- Cu1 Ge1 Sr1 (space group P2_13, No. 198): GGA-PBEsol electronic density of states near the Fermi level (within about 0.4 eV) 0.482 states/eV per atom